Relaxed structures from a DFT study of interstitial O near the interface of SiO2 on Si3N4

They can include metastable forms and reference structures, such as a clean host or a free molecule. Learned potentials proposed many of the starting structures, and made any amorphous part.

A periodic cell (H11N81O76Si97, charge -2), relaxed in r2SCAN:
265
Lattice="11.3 0 0 0 11.3 0 0.0291 0.0511 25.4063" pbc="T T T"
O 10.769 1.911 0.037
O 8.487 8.824 0.006
Si 1.121 7.794 0.086
N 1.698 6.198 0.154
O 6.361 10.139 0.167
O 10.635 10.562 0.229
Si 6.939 8.625 0.281
Si 3.228 9.695 0.343
Si 9.242 1.847 0.362
O 9.027 5.933 0.398
N 10.773 7.834 0.483
O 0.846 3.736 0.592
Si 1.066 2.105 0.785
O 5.098 5.915 0.772
N 4.239 8.341 0.798
N 1.737 9.155 0.953
Si 6.169 4.758 1.092
N 3.812 11.115 1.073
Si 3.516 3.606 1.26
Si 1.238 5.095 1.339
Si 5.531 10.903 1.293
N 8.399 2.962 1.355
O 2.655 2.283 1.543
Si 10.009 6.665 1.485
N 9.018 0.548 1.662
N 6.244 1.04 1.669
N 5.141 3.493 1.745
Si 10.6 11.237 1.76
N 6.644 7.951 1.855
N 0.521 1.138 2.138
N 11.107 5.52 2.117
Si 7.769 1.508 2.178
N 2.706 4.794 2.204
N 7.175 5.237 2.431
Si 5.039 8.421 2.378
Si 1.25 9.274 2.646
Si 5.537 2.163 2.769
Si 8.102 3.833 2.793
N 10.971 9.981 2.82
N 5.209 10.059 2.815
Si 3.768 11.073 2.866
Si 7.392 6.893 2.972
N 9.133 7.143 2.953
H 10.262 9.282 3.001
N 1.247 7.832 3.381
N 7.105 2.523 3.473
H 3.412 7.167 3.481
N 2.365 10.347 3.476
Si 10.965 4.678 3.599
N 4.328 1.288 3.678
N 4.351 7.505 3.672
Si 0.683 1.775 3.757
N 0.877 3.503 3.77
N 9.483 3.864 3.827
Si 2.397 4.322 3.785
H 9.732 2.003 4.155
N 10.444 1.348 4.444
Si 9.651 6.77 4.58
N 6.76 7.38 4.582
N 2.398 5.737 4.694
N 11.118 5.994 4.779
Si 1.285 6.993 4.75
N 1.914 1.221 4.908
N 3.43 3.582 4.967
Si 3.484 1.919 5.088
Si 5.17 7.235 5.147
Si 1.867 10.789 5.065
H 7.411 2.475 5.227
N 8.407 5.601 5.153
Si 8.981 4.068 5.505
N 0.304 10.466 5.674
Si 10.268 0.367 5.763
Si 3.258 5.029 5.929
Si 7.73 6.886 5.926
N 9.204 7.835 5.87
N 8.036 2.74 6.007
N 4.816 5.71 6.053
N 3.022 10.177 6.247
N 1.834 7.697 6.304
N 8.899 10.736 6.29
H 10.763 5.077 6.42
H 5.519 10.726 6.412
N 5.018 8.313 6.569
N 4.129 1.577 6.696
N 10.101 4.367 6.729
Si 3.301 8.552 6.826
Si 9.259 9.133 6.904
Si 4.238 11.169 6.953
N 10.703 0.893 7.327
N 2.262 5.181 7.388
Si 5.75 5.313 7.445
N 6.963 6.598 7.419
Si 0.338 10.68 7.369
Si 7.433 2.53 7.581
N 6.026 3.58 7.675
Si 1.832 6.804 7.785
Si 6.288 8.181 7.85
N 7.656 9.216 7.765
Si 7.958 10.943 7.753
N 6.771 0.906 7.94
N 10.737 9.33 7.968
Si 4.636 2.579 8.085
N 1.602 0.246 8.17
N 0.547 3.194 8.318
Si 10.212 3.836 8.295
Si 0.498 1.528 8.418
N 3.158 7.715 8.389
N 8.887 2.756 8.56
Si 1.933 4.088 8.642
N 4.195 10.874 8.698
N 3.233 3.105 8.909
N 4.89 5.565 8.891
N 0.569 6.974 8.985
Si 5.636 0.403 9.241
N 8.848 11.208 9.211
Si 0.222 8.636 9.304
Si 2.58 10.997 9.437
Si 4.293 7.042 9.471
N 5.607 8.181 9.49
Si 9.385 1.499 9.615
H 5.284 5.004 9.638
N 5.078 1.89 9.726
N 10.202 4.879 9.662
N 1.68 9.58 9.886
N 11.069 1.295 9.999
N 1.7 4.857 10.193
H 9.357 4.861 10.212
Si 0.237 5.767 10.237
N 6.437 10.695 10.331
Si 3.554 2.321 10.432
N 2.404 1.013 10.702
Si 8.026 11.22 10.694
N 10.892 8.719 10.906
Si 5.851 9.177 10.854
N 8.422 1.616 11.023
N 3.864 6.521 11.073
H 8.787 7.079 11.081
Si 0.648 0.884 11.386
Si 2.921 5.051 11.371
Si 1.164 9.24 11.477
N 3.672 3.506 11.734
Si 9.975 7.576 11.787
N 11.158 6.283 11.88
O 7.024 8.775 11.95
N 4.457 9.216 11.944
N 8.697 10.78 12.247
Si 3.758 7.675 12.337
N 0.94 10.698 12.306
N 2.028 8.044 12.428
Si 9.081 1.19 12.517
N 10.78 1.617 12.627
O 2.227 5.441 12.808
O 5.633 4.78 12.924
Si 1.148 6.642 12.963
Si 7.428 9.972 13.014
N 6.084 11.103 13.069
Si 4.551 3.578 13.255
N 9.638 8.213 13.34
Si 4.606 10.283 13.344
H 10.184 9.052 13.51
O 5.439 2.292 13.622
O 3.257 11.165 13.568
O 8.062 1.648 13.728
N 4.676 7.088 13.768
Si 1.694 10.767 13.827
Si 6.036 6.005 13.904
O 7.487 6.798 13.894
Si 6.519 1.177 13.995
Si 0.13 1.912 14.152
O 1.248 3.073 14.168
Si 8.44 7.989 14.533
O 3.634 3.792 14.627
O 0.849 6.9 14.551
O 0.893 0.572 14.661
O 1.534 9.446 14.717
N 7.584 9.479 14.664
N 4.859 9.582 14.931
O 10.309 2.265 15.242
O 6.242 5.194 15.306
Si 4.542 7.948 15.26
Si 2.283 3.301 15.41
O 6.396 0.561 15.51
Si 1.553 8.036 15.49
Si 6.309 10.216 15.655
O 3.078 7.641 15.851
O 9.152 7.806 15.97
O 2.48 1.873 16.213
O 5.672 7.431 16.332
O 1.539 4.351 16.454
Si 6.378 6 16.698
Si 10.294 2.029 16.836
O 10.531 5.801 16.804
O 0.858 8.242 16.924
O 8.813 1.541 17.179
Si 9.348 6.815 17.232
O 0.149 1.005 17.285
O 7.87 6.123 17.32
O 6.243 9.956 17.262
Si 1.755 0.91 17.362
Si 0.24 4.692 17.419
O 2.01 10.585 17.483
O 10.606 3.394 17.609
O 5.521 5.153 17.723
Si 1.27 9.268 18.133
O 4.794 2.791 18.215
Si 8.044 1.791 18.573
O 7.357 3.263 18.582
O 9.716 7.528 18.648
Si 5.91 10.77 18.634
O 4.45 0.162 18.694
O 6.894 0.715 18.728
O 2.363 1.599 18.698
Si 5.871 3.918 18.693
O 11.14 9.726 18.749
O 0.629 5.178 18.889
Si 3.946 1.671 19.033
O 2.163 8.434 19.223
Si 10.025 8.857 19.555
O 9.122 1.483 19.724
O 8.605 9.592 19.768
O 6.088 9.851 19.959
O 5.8 4.64 20.127
O 3.913 6.594 20.223
O 4.138 2.205 20.531
Si 0.832 4.986 20.494
Si 2.578 7.495 20.518
O 1.992 3.857 20.575
O 1.389 6.457 20.935
Si 7.433 9.845 20.885
O 10.646 8.714 21.047
Si 4.925 5.626 21.075
Si 9.042 0.989 21.275
O 10.758 4.546 21.281
Si 3.25 3.249 21.404
O 7.717 11.338 21.504
O 10.277 11.315 21.628
O 2.928 8.457 21.771
O 4.104 4.526 21.94
O 9.054 2.42 22.031
O 5.896 6.534 21.961
O 7.361 8.694 22.015
Si 10.868 9.904 22.174
O 1.14 10.21 22.393
Si 10.168 3.539 22.477
O 2.75 2.287 22.557
O 0.129 2.64 22.872
Si 6.903 7.384 22.905
Si 2.213 9.177 23.039
O 8.163 6.432 23.285
O 1.76 4.492 23.445
Si 1.584 2.809 23.541
O 10.133 9.351 23.488
O 9.456 4.313 23.719
O 1.33 8.129 23.886
O 3.783 6.535 23.985
O 3.257 9.826 24.091
Si 2.696 5.384 24.44
N 6.2 7.786 24.403
Si 8.419 5.328 24.475
H 8.469 1.583 24.578
O 1.79 1.778 24.741
O 7.018 4.682 25.04
O 3.539 4.168 25.123
Si 4.785 7.154 25.139
Si 10.046 9.226 25.111

A periodic cell (H11N81O76Si97, charge -2), relaxed in r2SCAN:
265
Lattice="11.3 0 0 0 11.3 0 0.0291 0.0511 25.4063" pbc="T T T"
O 9.685 5.306 0.103
O 8.433 9.436 0.082
O 6.206 9.9 0.241
O 10.721 10.707 0.249
N 1.724 6.478 0.337
Si 3.215 9.676 0.34
O 8.223 7.006 0.412
N 10.641 7.932 0.365
Si 7.155 8.421 0.355
Si 9.629 2.321 0.681
O 5.025 5.897 0.787
N 4.121 8.298 0.891
N 1.652 9.248 0.874
O 11.082 2.981 0.998
Si 1.161 2.076 1.069
Si 6.192 4.806 1.061
N 3.774 11.112 1.09
Si 9.773 6.599 1.177
N 8.258 3.07 1.306
Si 3.503 3.881 1.323
Si 5.526 10.819 1.301
N 6.271 0.978 1.602
O 2.576 2.581 1.669
N 5.113 3.504 1.69
N 9.293 0.875 1.775
Si 10.673 11.167 1.832
Si 1.456 6.141 1.962
N 6.583 7.976 1.969
Si 7.78 1.547 2.054
N 11.161 5.572 2.052
N 0.71 0.923 2.231
N 2.713 5.003 2.339
Si 5.004 8.421 2.422
N 7.112 5.248 2.474
Si 1.274 9.186 2.564
Si 5.519 2.13 2.682
Si 8.021 3.852 2.817
H 10.237 9.076 2.843
N 10.956 9.796 2.816
N 9.12 7.072 2.925
N 5.156 10.06 2.871
Si 3.73 11.024 2.865
Si 7.381 6.9 2.992
N 1.459 7.558 3.105
N 7.069 2.485 3.421
Si 10.961 4.637 3.43
H 3.576 6.914 3.527
N 2.346 10.196 3.504
N 4.279 1.281 3.611
N 9.487 3.82 3.744
Si 0.711 1.716 3.832
N 0.871 3.443 3.758
Si 2.374 4.263 3.838
N 4.364 7.498 3.756
H 9.72 1.826 4.056
N 10.467 1.281 4.457
Si 9.641 6.7 4.526
N 11.144 5.985 4.707
Si 1.31 6.917 4.728
N 6.811 7.324 4.651
N 2.399 5.672 4.759
N 1.946 1.144 4.932
N 3.424 3.527 4.995
Si 3.518 1.863 5.083
Si 1.882 10.713 5.081
H 7.422 2.41 5.193
N 8.446 5.507 5.182
Si 5.227 7.191 5.188
Si 9.041 3.97 5.449
N 0.318 10.391 5.675
Si 10.275 0.293 5.771
N 9.251 7.748 5.881
N 8.064 2.659 5.964
Si 3.289 4.974 5.967
Si 7.784 6.795 5.963
N 4.844 5.654 6.073
N 1.836 7.692 6.239
N 3.059 10.13 6.24
H 10.877 4.92 6.324
N 8.913 10.663 6.285
H 5.551 10.664 6.409
N 10.214 4.21 6.636
N 5.053 8.262 6.598
N 4.173 1.524 6.683
Si 3.338 8.509 6.804
Si 9.278 9.057 6.898
Si 4.276 11.117 6.951
N 10.728 0.833 7.318
N 2.263 5.152 7.396
Si 0.353 10.619 7.372
Si 7.465 2.467 7.546
Si 5.782 5.254 7.461
N 6.999 6.529 7.454
N 6.063 3.524 7.67
Si 1.814 6.778 7.747
N 7.687 9.149 7.777
Si 7.978 10.876 7.753
N 6.795 0.848 7.931
Si 6.319 8.117 7.868
N 10.752 9.277 7.97
Si 4.67 2.53 8.081
N 1.624 0.183 8.159
Si 10.257 3.766 8.236
N 0.588 3.128 8.315
N 3.151 7.672 8.348
Si 0.523 1.466 8.413
N 8.919 2.7 8.522
Si 1.954 4.044 8.644
N 4.216 10.827 8.694
N 3.266 3.069 8.893
N 4.892 5.515 8.887
N 0.577 6.94 8.97
Si 5.659 0.353 9.236
N 8.87 11.156 9.203
Si 0.234 8.595 9.309
Si 2.6 10.946 9.434
Si 4.284 6.997 9.451
N 5.605 8.128 9.49
Si 9.399 1.453 9.6
N 10.221 4.83 9.591
N 5.098 1.84 9.72
H 5.276 4.971 9.651
N 1.696 9.532 9.887
N 11.082 1.24 9.985
H 9.332 4.889 10.065
N 1.698 4.806 10.188
Si 0.238 5.72 10.211
N 6.456 10.637 10.318
Si 3.572 2.279 10.42
N 2.418 0.973 10.684
Si 8.044 11.167 10.685
N 10.899 8.679 10.908
Si 5.853 9.127 10.851
N 8.433 1.567 11.006
N 3.85 6.482 11.054
H 8.789 7.045 11.06
Si 0.657 0.842 11.375
Si 2.918 5.007 11.364
Si 1.172 9.2 11.478
N 3.681 3.467 11.719
Si 9.973 7.534 11.781
N 11.155 6.236 11.854
O 7.022 8.724 11.949
N 4.451 9.174 11.927
N 8.699 10.733 12.243
Si 3.756 7.63 12.326
N 0.95 10.662 12.297
N 2.028 7.998 12.421
Si 9.087 1.145 12.505
N 10.784 1.576 12.607
O 2.224 5.397 12.8
O 5.638 4.738 12.922
Si 1.143 6.597 12.947
Si 7.426 9.925 13.01
N 6.082 11.057 13.049
Si 4.556 3.534 13.244
N 9.622 8.159 13.338
Si 4.598 10.244 13.324
H 10.182 8.987 13.522
O 5.445 2.246 13.592
O 3.257 11.139 13.552
O 8.066 1.6 13.715
N 4.665 7.04 13.757
Si 1.695 10.737 13.821
Si 6.024 5.958 13.916
O 7.474 6.747 13.91
Si 6.519 1.131 13.975
Si 0.141 1.884 14.126
O 1.284 3.019 14.114
O 0.83 6.866 14.53
Si 8.423 7.945 14.539
O 3.646 3.742 14.619
O 0.883 0.537 14.651
O 1.537 9.41 14.698
N 7.565 9.437 14.662
N 4.837 9.534 14.902
O 10.333 2.292 15.206
Si 4.523 7.903 15.248
O 6.207 5.147 15.322
Si 2.28 3.267 15.385
O 6.377 0.52 15.488
Si 1.537 7.999 15.473
Si 6.273 10.177 15.641
O 3.058 7.594 15.836
O 9.13 7.777 15.981
O 2.439 1.855 16.225
O 5.648 7.387 16.326
O 1.524 4.343 16.386
Si 6.346 5.956 16.715
Si 10.266 2.033 16.797
O 10.502 5.762 16.776
O 0.833 8.216 16.898
O 8.744 1.623 17.061
O 0.084 0.964 17.246
Si 9.326 6.773 17.235
O 6.129 9.93 17.242
O 7.844 6.086 17.322
Si 1.693 0.89 17.363
Si 0.243 4.674 17.376
O 1.966 10.568 17.473
O 10.631 3.368 17.602
O 5.486 5.123 17.753
Si 1.235 9.24 18.114
O 4.692 2.796 18.378
Si 7.985 1.782 18.477
O 6.832 0.707 18.599
O 7.292 3.245 18.588
Si 5.83 10.774 18.607
O 2.263 1.579 18.716
O 9.719 7.463 18.655
O 11.103 9.678 18.734
O 4.375 0.17 18.753
Si 5.816 3.907 18.758
O 0.685 5.178 18.824
Si 3.827 1.651 19.139
O 2.147 8.411 19.189
O 9.106 1.398 19.558
Si 10 8.807 19.558
O 8.56 9.503 19.743
O 6.045 9.859 19.918
O 5.762 4.617 20.192
O 3.88 6.56 20.222
Si 0.776 4.998 20.44
Si 2.552 7.476 20.489
O 1.901 3.85 20.63
O 3.926 2.11 20.679
Si 7.387 9.827 20.844
O 1.34 6.461 20.9
Si 9.045 0.957 21.125
O 10.677 4.548 21.148
Si 4.88 5.617 21.124
O 10.634 8.712 21.052
O 7.726 11.326 21.408
Si 3.13 3.261 21.504
O 10.319 11.335 21.473
O 2.92 8.454 21.727
O 9.024 2.386 21.841
O 4.016 4.535 21.977
O 5.846 6.527 22
O 7.233 8.74 22.004
Si 10.879 9.955 22.117
O 1.161 10.249 22.336
Si 9.976 3.613 22.352
O 2.573 2.478 22.768
Si 6.842 7.428 22.929
O 11.222 2.807 22.997
Si 2.208 9.186 22.982
O 8.203 6.637 23.263
O 9.049 4.381 23.368
O 10.123 9.554 23.468
Si 1.355 3.027 23.666
O 1.484 4.697 23.67
O 1.255 8.14 23.768
O 3.691 6.593 24.038
O 3.232 9.791 24.084
N 6.155 7.784 24.43
Si 8.445 5.512 24.474
Si 2.535 5.562 24.583
H 9.556 1.947 24.696
O 1.469 1.979 24.898
O 7.035 4.822 25.042
Si 9.987 9.427 25.088
O 3.319 4.271 25.181
Si 4.754 7.195 25.173
Si 1.003 7.993 25.369

A periodic cell (H11N81O76Si97), relaxed in r2SCAN:
265
Lattice="11.3 0 0 0 11.3 0 0.0291 0.0511 25.4063" pbc="T T T"
Si 0.978 8.143 0.025
O 6.272 10.165 0.114
Si 6.788 8.621 0.197
Si 3.205 9.801 0.312
O 10.417 10.609 0.319
O 9.037 5.89 0.365
N 10.659 7.944 0.433
N 1.882 6.796 0.492
Si 9.619 2.276 0.651
O 11.105 2.932 0.792
O 4.931 5.93 0.783
N 4.157 8.408 0.798
N 1.649 9.428 0.925
Si 1.163 2.003 0.987
Si 6.099 4.841 1.084
N 3.79 11.206 1.089
N 8.318 3.147 1.28
Si 3.47 3.877 1.266
Si 5.519 10.952 1.275
Si 10.012 6.657 1.404
N 6.277 1.079 1.614
O 2.529 2.596 1.609
N 5.07 3.554 1.728
N 9.264 0.922 1.835
N 6.6 7.984 1.803
Si 10.601 11.163 1.874
N 11.238 5.587 2.01
Si 7.779 1.65 2.073
Si 1.544 6.25 2.052
N 0.667 0.922 2.195
N 2.718 5.018 2.298
N 7.097 5.326 2.42
Si 5.012 8.449 2.36
Si 1.298 9.285 2.622
Si 5.518 2.205 2.717
Si 8.043 3.946 2.787
N 5.207 10.087 2.79
Si 7.383 6.967 2.939
N 9.141 7.139 2.893
N 10.965 9.832 2.874
Si 3.77 11.069 2.885
H 10.263 9.107 2.987
N 1.474 7.64 3.15
N 7.077 2.603 3.401
Si 10.995 4.662 3.444
H 3.631 6.907 3.482
N 2.399 10.254 3.531
N 4.311 1.31 3.629
N 0.89 3.466 3.716
N 9.502 3.894 3.718
N 4.397 7.527 3.688
Si 0.711 1.736 3.81
Si 2.397 4.282 3.816
H 9.717 1.86 4.066
N 10.476 1.322 4.453
Si 9.652 6.746 4.531
N 6.825 7.415 4.576
N 2.41 5.705 4.718
N 11.16 6.031 4.651
Si 1.336 6.963 4.765
N 1.955 1.193 4.91
N 3.446 3.565 4.969
Si 3.527 1.903 5.102
N 8.434 5.575 5.114
Si 1.903 10.767 5.117
H 7.416 2.487 5.202
Si 5.242 7.248 5.157
Si 9.038 4.042 5.445
N 0.337 10.434 5.675
Si 10.291 0.336 5.779
N 9.264 7.803 5.846
Si 3.308 5.018 5.947
Si 7.783 6.869 5.919
N 8.075 2.728 5.954
N 4.866 5.7 6.019
N 1.855 7.724 6.245
N 3.077 10.169 6.248
N 8.927 10.704 6.272
H 10.863 5.014 6.364
H 5.56 10.709 6.397
N 10.184 4.315 6.646
N 5.067 8.307 6.562
N 4.178 1.564 6.681
Si 3.358 8.55 6.817
Si 9.295 9.104 6.895
Si 4.294 11.159 6.963
N 10.741 0.872 7.317
N 2.288 5.183 7.369
Si 5.795 5.293 7.428
N 7.006 6.577 7.397
Si 0.36 10.656 7.383
Si 7.478 2.508 7.546
N 6.07 3.563 7.642
N 7.7 9.185 7.749
Si 7.99 10.919 7.75
Si 1.841 6.806 7.761
N 6.805 0.889 7.917
Si 6.333 8.158 7.859
N 10.762 9.302 7.954
Si 4.683 2.571 8.09
N 1.636 0.221 8.154
Si 10.26 3.811 8.239
N 0.595 3.173 8.271
N 3.18 7.702 8.343
Si 0.539 1.51 8.416
N 8.934 2.732 8.508
Si 1.967 4.076 8.631
N 4.229 10.861 8.693
N 3.273 3.099 8.89
N 4.912 5.553 8.853
N 0.589 6.962 8.951
Si 5.674 0.388 9.24
N 8.887 11.188 9.193
Si 0.24 8.617 9.304
Si 2.605 10.976 9.438
Si 4.311 7.024 9.455
N 5.628 8.159 9.473
Si 9.412 1.487 9.6
N 10.227 4.869 9.59
H 5.287 4.988 9.607
N 5.111 1.878 9.713
N 1.7 9.556 9.873
N 11.097 1.29 9.982
H 9.377 4.839 10.134
N 1.718 4.842 10.168
Si 0.253 5.747 10.21
N 6.475 10.664 10.304
Si 3.577 2.304 10.425
N 2.427 0.996 10.679
Si 8.061 11.194 10.682
Si 5.873 9.153 10.85
N 10.905 8.694 10.896
N 8.443 1.596 10.996
N 3.874 6.5 11.046
H 8.8 7.053 11.047
Si 0.658 0.871 11.385
Si 2.935 5.026 11.36
Si 1.179 9.219 11.471
N 3.673 3.479 11.724
N 11.171 6.255 11.845
Si 9.978 7.545 11.773
O 7.051 8.748 11.93
N 4.472 9.188 11.919
N 8.715 10.764 12.236
Si 3.77 7.649 12.326
N 0.953 10.681 12.286
N 2.038 8.018 12.41
Si 9.088 1.179 12.504
N 10.789 1.604 12.61
O 2.237 5.415 12.789
O 5.607 4.742 12.943
Si 1.155 6.614 12.944
Si 7.449 9.942 13.005
N 6.097 11.069 13.045
Si 4.531 3.537 13.271
N 9.628 8.162 13.331
Si 4.614 10.256 13.327
H 10.194 8.981 13.531
O 3.259 11.128 13.547
O 5.419 2.245 13.607
O 8.054 1.639 13.696
N 4.662 7.061 13.761
Si 1.695 10.74 13.817
Si 6.012 5.966 13.923
O 7.465 6.749 13.902
Si 6.519 1.148 13.974
Si 0.118 1.887 14.15
O 1.216 3.063 14.197
O 0.841 6.868 14.526
Si 8.428 7.936 14.53
O 0.895 0.549 14.643
O 3.61 3.73 14.641
O 1.506 9.418 14.7
N 7.59 9.44 14.651
N 4.86 9.555 14.909
O 10.273 2.203 15.225
O 6.188 5.162 15.335
Si 4.524 7.927 15.253
Si 2.257 3.259 15.439
O 6.405 0.529 15.487
Si 1.531 8.006 15.474
Si 6.311 10.184 15.63
O 3.057 7.632 15.844
O 9.132 7.744 15.971
O 2.422 1.825 16.244
O 5.645 7.41 16.335
O 1.531 4.32 16.487
Si 6.329 5.975 16.723
Si 10.244 1.969 16.819
O 10.498 5.739 16.829
O 0.815 8.185 16.903
O 8.743 1.532 17.155
Si 9.31 6.755 17.238
O 6.227 9.926 17.236
O 0.073 0.913 17.266
O 7.826 6.082 17.337
Si 1.68 0.84 17.368
Si 0.213 4.63 17.432
O 1.954 10.515 17.502
O 10.597 3.319 17.603
O 5.453 5.164 17.772
Si 1.205 9.194 18.128
O 4.662 2.772 18.235
Si 7.948 1.786 18.529
O 7.245 3.247 18.545
O 4.38 0.121 18.636
Si 5.846 10.74 18.587
O 6.818 0.693 18.714
O 2.264 1.522 18.722
Si 5.757 3.884 18.693
O 9.678 7.458 18.667
O 11.077 9.663 18.744
O 0.577 5.098 18.924
Si 3.852 1.606 19.027
O 2.054 8.319 19.239
Si 9.966 8.799 19.553
O 9.01 1.508 19.706
O 8.533 9.507 19.774
O 6.003 9.813 19.912
O 5.647 4.506 20.174
O 3.789 6.47 20.312
Si 0.76 4.877 20.517
Si 2.464 7.403 20.543
O 4.044 2.072 20.559
O 1.901 3.724 20.615
Si 7.333 9.781 20.847
O 1.298 6.346 21.012
Si 4.793 5.478 21.137
O 10.598 8.714 21.061
Si 8.916 0.959 21.224
O 10.699 4.399 21.317
Si 3.131 3.069 21.442
O 10.213 0.048 21.534
O 7.637 11.263 21.485
O 2.827 8.421 21.765
O 8.879 2.36 22.048
O 3.972 4.362 22.032
O 5.782 6.376 22.023
O 7.189 8.631 21.98
Si 10.816 9.965 22.107
O 1.095 10.299 22.325
O 2.571 2.032 22.548
Si 10.017 3.445 22.484
Si 6.756 7.335 22.884
O 11.187 2.459 23.015
Si 2.15 9.252 22.969
O 1.652 4.215 23.345
O 8.076 6.479 23.304
Si 1.404 2.581 23.504
O 10.075 9.523 23.47
O 9.33 4.291 23.696
O 1.197 8.271 23.838
O 3.617 6.458 23.957
O 3.189 9.88 24.062
Si 2.607 5.186 24.219
Si 8.342 5.347 24.447
N 6.007 7.766 24.368
H 9.431 1.799 24.715
O 1.558 1.709 24.857
O 6.908 4.795 25.03
O 3.455 4.12 25.078
O 1.34 5.789 25.061
Si 4.584 7.151 25.118
Si 9.867 9.301 25.053
O 8.356 8.856 25.249
